Computed values

## amorphous InGaZnO4 generated with a cooling rate of 270 K/ps, Zn atom (neighbours O at 1.91 and 1.94 Å; H at 1.55 Å; nearest metal Zn at 2.95 Å; 1.55 Å from the defect) at an O vacancy with one H 2.1 Å away (charge -1; as H on metal; the missing O was bonded to 1 Ga and 3 Zn; the metals nearest to the vacant site are Ga at 1.7 Å, Zn at 1.8 Å, Zn at 2.0 Å, Zn at 2.6 Å and Zn at 2.7 Å)
LAK ΔSCF on r2SCAN geometries results
remark: not checked against measurements; a learned potential made the glass; it may ionize in a larger cell; metals trap two of the electrons, and in HSE06 such forms are almost never as stable as charge +1; includes a lasting rearrangement of the glass; without the cell's charged background, about 0.2 eV higher per unit of positive charge
ΔBE(Zn 2p) relative to the Zn mean in the defect-free film: 0.12 eV